Formula	Space group	Case	Method	Remark	Result	measured
NiGe	P213	-1% uniaxial strain along [111]	DFT (PBEsol)	doubtful: the average over energy may be far from the value at the Fermi level itself, and can even change the other way	mean density of states in a window of roughly ±0.2 eV centred on EF 0.409 states/eV per atom	-
Cd2Hg3S2Te3	Cm	-	B3PW91	-	calculated bandgap energy 0.5 eV	-
RbH2I	No. 59	-	HSE06+BSE	-	index of refraction n at a wavelength of 589 nm accounting for electron-hole attraction 1.857	-
bismuth telluride (Bi2Te3)	No. 164	-	r2SCAN+D3(BJ)	-	hole conductivity effective mass (directional harmonic mean) 0.319 m₀	Bi2Te3 (R-3m): hole mass = 0.2 m_e (300 K)
TiNi2Si6	No. 164	(0001) biaxial strain, ε = -2%	DFT (LDA)	-	calculated bandgap energy 0.0 eV	-
YSc2Hf3N6	C2/m	+3% biaxial strain in the (010) plane, other dimensions held	BEEF-vdW	-	mean density of states in a window of roughly ±0.4 eV centred on EF 0.265 states/eV per atom	-
Co2Pt4AuCu	P4mm	+3% biaxial strain in the (110) plane	DFT (r2SCAN)	-	net magnetization 0.7 μB per atom	-
Mg4LaAl3	No. 123	-3% biaxial strain in (100), no Poisson relaxation	revTPSS	-	mean density of states in a window of roughly ±0.2 eV centred on EF 0.359 states/eV per atom	-
GaAl2BAs4	No. 44	-	DFT (PBEsol)	-	atomic volume 20 Å^3/atom	-
MgYRh2Sn2	P-3m1	-	hybrid DFT (HSE06)	without LO-TO splitting	top zone-centre optical mode 288 cm⁻¹	-
Na3Ag3As2	No. 166	-	DFT (PBEsol)	-	lowest Γ-point phonon frequency excluding acoustic modes (imaginary reported as negative) 51.65 cm⁻¹; energy at which optical absorption first reaches 10 per micrometre 1.128 eV; R(589 nm) 45.04 %; n at 589 nm 3.987; k (589 nm) 2.037; n at 193 nm 0.967	-
C4H6N2Te2Ge	No. 59	external pressure of 3 GPa	CAM-B3LYP+SOC	-	calculated lowest direct bandgap 5.571 eV	-
CsKCa2P2	P4mm	-	WC	-	calculated lowest direct bandgap 1.644 eV	-
RuSn4	No. 152	-	BEEF-vdW	-	heat of formation -0.1 eV atom⁻¹	-
Tl2CaPbBr6	No. 225	-	DFT (r2SCAN)	-	effective mass of electrons 0.55 m₀	-
thiourea (CH4N2S) phase VI	Pnma	-	HISS	-	calculated lowest direct bandgap 5.126 eV; hole conductivity effective mass (directional harmonic mean) 1.981 m₀	-